Simulation summary

Calculations on Si nitride Si-N scission by HF (Si(NH2)F2-N(SiH3)2 cluster, aqueous phase) (3 extra explicit H2O, [etchant] = 1 M, associative alternative to the lowest pathway found) with r2SCAN-D4/SMD//B3LYP-D4 (remark: this method missed its lab check; ωB97M-V's Si-N barriers are far below those from measured etch rates) yield a Gibbs free energy barrier at 25 °C (largest rise from the reactants or any preceding minimum) of 35.6 kJ mol⁻¹.

Calculations on the cleavage of the Si–O bond by aqueous F⁻ in the Si(OH)F2-OSiH3 cluster model of SiO2 (1 further explicit water, etchant at 1 mol/L, associative path) with LC-ωPBE-D3(BJ)/SMD//B3LYP-D4 (remark: this method missed its lab check; with so few waters the separated reactants lie too high, so the etchant seems too reactive) yield a Gibbs free energy barrier at 25 °C (largest rise from the reactants or any preceding minimum) of 84.4 kJ mol⁻¹ and a log10 of the per-bond transition state theory rate in s⁻¹ at 25 °C in 1 M etchant of -2.0.

Calculations on aqueous Si–Si hydrolysis of the silicon model cluster SiH(SiH3)2–SiH3 (microsolvated by 3 additional waters, in pure water, direct adduct-free channel, not the lowest channel located) with LC-ωPBE-D3(BJ)/SMD//B3LYP-D4 (remark: this method missed its lab check) yield a Gibbs free energy barrier at 25 °C (largest rise from the reactants or any preceding minimum) of 153.4 kJ mol⁻¹.

Calculations on H2PO4⁻-mediated Si–N bond breaking in the Si(NHSiH3)3-NH2 cluster model of silicon nitride in water (3 extra explicit H2O, [etchant] = 1 M, associative pathway) with PBE0-D3(BJ)/SMD//B3LYP-D4 (remark: this method missed its lab check; ωB97M-V's Si-N barriers are far below those from measured etch rates) yield a Gibbs free energy barrier at 25 °C (largest rise from the reactants or any preceding minimum) of 37.8 kJ mol⁻¹ and a log10 of the per-bond transition state theory rate in s⁻¹ at 25 °C in 1 M etchant of 6.2.

With PBE0-D3(BJ)/SMD//B3LYP-D4, we obtain for Ti-O bond breaking by H2O2(aq), without O-O scission, in TiO2 modeled as a Ti(OH)2F-OTi(OH)3 cluster (1 M etchant, 3 more waters treated explicitly, bond from the metal to the incoming group forms first) (remark: this method missed its lab check; the metal has fewer neighbors than in many solids, so may react far more easily than its film; the metal may hold too few waters; ωB97M-V's barriers on metals are below measured ones; forms with a further bridge, which can be much lower, were left out) a Gibbs free energy barrier at 25 °C (largest rise from the reactants or any preceding minimum) of 51.0 kJ mol⁻¹ and a log10 of the per-bond transition state theory rate in s⁻¹ at 25 °C in 1 M etchant of 3.9.

Calculations on the aqueous cleavage of the Mo-O bond of MoO2(OH)-OMoO2OH (a cluster model of MoO3) by acetic acid (3 further explicit waters, etchant at 1 mol/L, an alternative to the lowest path found, a path on which the metal first binds the new group) with PBE0-D3(BJ)/SMD//B3LYP-D4 (remark: this method missed its lab check; the metal has fewer neighbors than in many solids, so may react far more easily than its film; the metal may hold too few waters; ωB97M-V's barriers on metals are below measured ones; forms with a further bridge, which can be much lower, were left out) yield a Gibbs free energy barrier at 25 °C (largest rise from the reactants or any preceding minimum) of 49.7 kJ mol⁻¹.

With LC-ωPBE-D3(BJ)/SMD//B3LYP-D4, we obtain for the combined attack of HF(aq) and H3O⁺(aq) that cleaves the Si–N bond in silicon nitride modeled as the cluster Si(OH)3-N(SiH3)2 (3 additional explicit water molecules, 1 M preassociated etchant, associative pathway) (remark: this method missed its lab check; ωB97M-V's Si-N barriers are far below those from measured etch rates) a Gibbs free energy barrier at 25 °C (largest rise from the reactants or any preceding minimum) of 57.3 kJ mol⁻¹ and a log10(k_Eyring/s⁻¹) per bond at 25 °C with 1 mol/L pre-associated etchant of 2.8.

With LC-ωPBE-D3(BJ)/SMD//B3LYP-D4, we obtain for the aqueous cleavage of the Si-H bond of Si(SiH3)(PH2)(OH)-H (a cluster model of silicon with phosphorus) by F⁻ (3 extra explicit H2O, [etchant] = 1 M, associative pathway) (remark: this method missed its lab check; rough, as its top isn't a saddle) a Gibbs free energy barrier at 25 °C (largest rise from the reactants or any preceding minimum) of 95.8 kJ mol⁻¹ and a log10 of the per-bond transition state theory rate in s⁻¹ at 25 °C in 1 M etchant of -4.0.

With ωB97M-V/SMD//B3LYP-D4, we obtain for the aqueous cleavage of the Si-O bond of Si(OSiH3)2(CH3)-OSiH3 (a cluster model of a low-k organosilicate) by H2SO4 (3 further explicit waters, etchant at 1 mol/L, its parts already together, associative path) (remark: this method missed its lab check) a Gibbs free energy barrier at 25 °C (largest rise from the reactants or any preceding minimum) of 82.3 kJ mol⁻¹ and a log10(k_Eyring/s⁻¹) per bond at 25 °C with 1 mol/L pre-associated etchant of -1.6.

Calculations on the aqueous cleavage of the Si-Si bond of Si(OH)3-SiH2BH3⁻ (a cluster model of boron-doped silicon) by HF (3 extra explicit H2O, [etchant] = 1 M, associative pathway) with ωB97M-V/C-PCM//B3LYP-D4 (remark: this method missed its lab check) yield a Gibbs free energy barrier at 25 °C (largest rise from the reactants or any preceding minimum) of 178.7 kJ mol⁻¹ and a log10 of the per-bond transition state theory rate in s⁻¹ at 25 °C in 1 M etchant of -18.5.

Calculations on H3PO4-mediated hydrolytic scission of the Si–O bond in aqueous Si(OH)3-OTi(OH)3 (a molecular model of titanium silicate) (3 extra explicit H2O, [etchant] = 1 M, associative pathway) with ωB97M-V/SMD//B3LYP-D4 (remark: this method missed its lab check; the metal has fewer neighbors than in many solids, so may react far more easily than its film; the metal may hold too few waters; forms with a further bridge, which can be much lower, were left out) yield a Gibbs free energy barrier at 25 °C (largest rise from the reactants or any preceding minimum) of 86.5 kJ mol⁻¹ and a log10 of the per-bond transition state theory rate in s⁻¹ at 25 °C in 1 M etchant of -2.4.

Calculations on the aqueous cleavage of the Si-H bond of Si(SiH3)F2-H (a cluster model of silicon) by water (3 further explicit waters, in pure water, associative path) with LC-ωPBE-D3(BJ)/SMD//B3LYP-D4 (remark: this method missed its lab check) yield a Gibbs free energy barrier at 25 °C (largest rise from the reactants or any preceding minimum) of 64.8 kJ mol⁻¹ and a log10 k (Eyring, per bond, k in s⁻¹, 25 °C, pure water) of 1.4.

With ωB97M-V/C-PCM//B3LYP-D4, we obtain for Ge–Ge oxidation by H2O2(aq) in the GeF3-GeH3 cluster model of Ge (3 more waters included explicitly, 1 mol dm⁻³ etchant, oxidation proceeds stepwise) (remark: this method missed its lab check; B3LYP-D4 and ωB97M-V disagree, so the saddle may be misplaced; ωB97M-V's barriers for Ge and SiGe are far above those from measured etch rates) a Gibbs free energy barrier at 25 °C (largest rise from the reactants or any preceding minimum) of 82.6 kJ mol⁻¹ and a log10 of the per-bond transition state theory rate in s⁻¹ at 25 °C in 1 M etchant of -1.7.

Calculations on the aqueous cleavage of the Si-O bond of SiF3-OSi(OSiH3)3 (a cluster model of SiO2) by water (3 further explicit waters, in pure water, associative path) with ωB97M-V/SMD//B3LYP-D4 (remark: this method missed its lab check) yield a Gibbs free energy barrier at 25 °C (largest rise from the reactants or any preceding minimum) of 33.7 kJ mol⁻¹ and a log10 k (Eyring, per bond, k in s⁻¹, 25 °C, pure water) of 6.9.

Calculations on the wet-etch step in which aqueous F⁻ breaks the Hf-N bond of Hf(OH)3-NHHf(OH)3 (a surface cluster model of surface-oxidized hafnium nitride) (1 M etchant, 3 more waters treated explicitly, bond from the metal to the incoming group forms first) with PBE0-D3(BJ)/SMD//B3LYP-D4 (remark: this method missed its lab check; the metal has fewer neighbors than in many solids, so may react far more easily than its film; the metal may hold too few waters; ωB97M-V's barriers on metals are below measured ones; forms with a further bridge, which can be much lower, were left out) yield a Gibbs free energy barrier at 25 °C (largest rise from the reactants or any preceding minimum) of 74.7 kJ mol⁻¹ and a log10 of the per-bond transition state theory rate in s⁻¹ at 25 °C in 1 M etchant of -0.3.

Calculations on the Si-C hydrolysis step in acidic wet etching of low-k OSG (modeled by the Si(OSiH3)3-CH3 cluster) with aqueous H3O⁺ (3 extra explicit H2O, [etchant] = 1 M, direct route, no adduct) with DLPNO-CCSD(T)/CBS//B3LYP-D4 plus ωB97M-V/SMD solvation (remark: this method missed its lab check; probably too high, as the hydronium must stay beside the bond) yield a Gibbs free energy barrier at 25 °C (largest rise from the reactants or any preceding minimum) of 210.0 kJ mol⁻¹ and a log10 of the per-bond transition state theory rate in s⁻¹ at 25 °C in 1 M etchant of -24.0.

With ωB97M-V/C-PCM//B3LYP-D4, we obtain for Ge-H bond breaking in Ge(OH)3-H (etch species: HF2⁻, solvent: water) (3 extra explicit H2O, [etchant] = 1 M, associative pathway) (remark: this method missed its lab check; ωB97M-V's barriers for Ge and SiGe are far above those from measured etch rates) a Gibbs free energy barrier at 25 °C (largest rise from the reactants or any preceding minimum) of 106.9 kJ mol⁻¹ and a log10 of the per-bond transition state theory rate in s⁻¹ at 25 °C in 1 M etchant of -5.9.

Calculations on neutral aqueous hydrolysis of SiH(SiH3)2–GeH3 (a cluster mimicking SiGe) at the Si–Ge bond (+3 explicit H2O, pure H2O, direct, no adduct) with PBE0-D3(BJ)/SMD//B3LYP-D4 (remark: this method missed its lab check; ωB97M-V's barriers for Ge and SiGe are far above those from measured etch rates) yield a Gibbs free energy barrier at 25 °C (largest rise from the reactants or any preceding minimum) of 134.3 kJ mol⁻¹ and a log10 k (Eyring, per bond, k in s⁻¹, 25 °C, pure water) of -10.7.

With ωB97M-V/SMD//B3LYP-D4, we obtain for the aqueous Si(OSiH3)(OH)2-OH + HF reaction (Si–O cleavage, SiO2 cluster model) (3 extra explicit H2O, [etchant] = 1 M, associative pathway) (remark: this method missed its lab check) a Gibbs free energy barrier at 25 °C (largest rise from the reactants or any preceding minimum) of 54.9 kJ mol⁻¹, a log10 of the per-bond transition state theory rate in s⁻¹ at 25 °C in 1 M etchant of 3.2 and an Eyring log(k_2/M⁻¹ s⁻¹) per bond at 25 °C and infinite dilution of 3.2.

With ωB97M-V/C-PCM//B3LYP-D4, we obtain for the aqueous In(OH)2(H2O)-OIn(OH)2(H2O) + HBr reaction (In–O cleavage, In2O3 cluster model) (route starting with metal binding of the new group, in 1 M pre-associated etchant with 3 extra explicit solvent waters) (remark: this method missed its lab check; a structure keeps a stray imaginary mode; the metal has fewer neighbors than in many solids, so may react far more easily than its film; the metal may hold too few waters; ωB97M-V's barriers on metals are below measured ones; forms with a further bridge, which can be much lower, were left out) a Gibbs free energy barrier at 25 °C (largest rise from the reactants or any preceding minimum) of 38.5 kJ mol⁻¹ and a log10(k_Eyring/s⁻¹) per bond at 25 °C with 1 mol/L pre-associated etchant of 6.1.

Calculations on the aqueous cleavage of the Si-N bond of SiH3-NHSiH3 (a cluster model of hydrogen-rich nitride or polysilazane) by OH⁻ (3 further explicit waters, etchant at 1 mol/L, associative path) with LC-ωPBE-D3(BJ)/SMD//B3LYP-D4 (remark: this method missed its lab check; ωB97M-V's Si-N barriers are far below those from measured etch rates) yield a Gibbs free energy barrier at 25 °C (largest rise from the reactants or any preceding minimum) of 48.3 kJ mol⁻¹ and a log10 of the per-bond transition state theory rate in s⁻¹ at 25 °C in 1 M etchant of 4.3.

With ωB97M-V/SMD//B3LYP-D4, we obtain for the aqueous GeH(GeH3)(SiH3)-SiH3 + OH⁻ reaction (Ge–Si cleavage, SiGe cluster model) (3 extra explicit H2O, [etchant] = 1 M, direct route, no adduct) (remark: this method missed its lab check; ωB97M-V's barriers for Ge and SiGe are far above those from measured etch rates) a Gibbs free energy barrier at 25 °C (largest rise from the reactants or any preceding minimum) of 126.7 kJ mol⁻¹, a log10 of the per-bond transition state theory rate in s⁻¹ at 25 °C in 1 M etchant of -9.4 and an Eyring log(k_2/M⁻¹ s⁻¹) per bond at 25 °C and infinite dilution of -9.4.

With ωB97M-V/C-PCM//B3LYP-D4, we obtain for the B-O bond-breaking reaction of water with the borosilicate glass model B(OH)2-OSi(OH)3 in aqueous solution (aided by H2SO4) (3 additional explicit water molecules, 1 M preassociated etchant, associative pathway) (remark: this method missed its lab check) a Gibbs free energy barrier at 25 °C (largest rise from the reactants or any preceding minimum) of 64.8 kJ mol⁻¹ and a log10(k_Eyring/s⁻¹) per bond at 25 °C with 1 mol/L pre-associated etchant of 1.4.

Calculations on the aqueous cleavage of the Si-F bond of Si(OSiH3)(OH)2-F (a cluster model of fluorinated SiO2) by water (associative mechanism, in pure water, 3 extra water molecules treated explicitly) with DLPNO-CCSD(T)/CBS//B3LYP-D4 plus ωB97M-V/SMD solvation (remark: this method missed its lab check) yield a Gibbs free energy barrier at 25 °C (largest rise from the reactants or any preceding minimum) of 84.4 kJ mol⁻¹ and a log10 k (Eyring, per bond, k in s⁻¹, 25 °C, pure water) of -2.0.